δ′-NbN (space group P63/mmc), (10-10) surface, 10.3 Å film; DFT-PBE; mean nearest-neighbor separation 2.171 angstrom; film thickness t from the outermost nuclear positions 9.084 angstrom; minimum nearest-neighbour distance 2.135 angstrom